According to DFT (PBEsol), Cs3K2AuAs2 (R-3m) has an electron effective mass of 0.21 electron masses.

At the HSE06+D3 level, S (C2/c) (pressurized to 6 GPa) shows an electron effective mass of 0.66 electron masses.

According to rVV10, CBr3F3Si (C2/m) has an electron effective mass of 1.41 electron masses.

According to DFT-LDA, Ba2BiTaO6 (R-3) has an electron effective mass of 0.48 electron masses.

According to DFT (PBEsol), Ag2ZrSSe2 (Cmc2_1) (remark: doubtful) has an electron effective mass of 0.52 electron masses.

At the DFT (PBEsol) level, Sr4Ga6O12S (I-43m) (+1.5% (001) biaxial strain) shows an electron effective mass of 0.40 electron masses.

According to DFT (PBEsol), BaCa4Te3Se2 (Cm) (-1.2% (010) biaxial strain) (remark: doubtful) has an electron effective mass of 0.36 electron masses.

According to HISS, 1T-Sc2CCl2 has an electron effective mass of 0.56 electron masses.

At the r2SCAN+D3(BJ) level, C12H10Cl2HgN2O4 (P-1) (-4.5% (001) biaxial strain) shows an electron effective mass of 4.04 electron masses.

According to GLLB-SC, tetragonal perovskite KNbO3 (+2% equibiaxial strain in (110), other strain components zero) (remark: doubtful) has an electron effective mass of 0.58 electron masses.

At the optB86b-vdW level, MgSiO3 (P21/c) shows an electron effective mass of 0.44 electron masses.

According to DFT (r2SCAN), Cu2ZnSiS2Se2 (Fmm2) (at 4 GPa) has an electron effective mass of 0.20 electron masses.